Calculated properties

Compound; Space group; System; Functional; Electron affinity χ [eV]
(100) SrSeO3 surface; No. 11; 4.2 Å thick film; HSE12; 0.85
(11-20) CdZn3S2Te2 surface; No. 156; 6.2 Å thick film; PBEsol; 3.68
(110) Mg2SSe surface; No. 122; 10.2 Å thick film; HSE06; 2.92
Zr3S2Se4; C2/m; sheet, 3 layers; LDA; 5.52
(001) FeNb2O6 surface; No. 12; 6.0 Å thick film; HISS; 1.84
(11-20) Ge3C surface; No. 166; 3.6 Å thick film; LDA; 4.29
(001) Sr3In2P4 surface; No. 58; 8.6 Å thick film; LDA; 3.47
(010) BaSn2Te3 surface; No. 2; 20.9 Å thick film; HSE12s; 4.64
(100) SnGe2Si2 surface; No. 12; 10.1 Å layer with hydrogen surface passivation; HSE03; 3.60
(100) InAl4P5 surface; No. 82; 4.4 Å thick film; AM05; 4.56
(11-20) MgCd3SeTe3 surface; No. 156; 4.5 Å thick film; PBEsol; 3.39
(010) GeO2 surface; No. 33; 7.2 Å thick film; PBEsol; 5.64
BaTiS4; C2/c; (001) surface, 5.6 Å film; r2SCAN; 3.54
(101) ThNCl surface; No. 129; 10.5 Å thick film; r2SCAN; 1.80
Rh2O3(II); -; (100) slab, 10.8 Å thick film; r2SCAN; 4.09
CdAlSbS; R3m; (11-20) surface, 4.3 Å film; PBEsol+D3(BJ); 3.19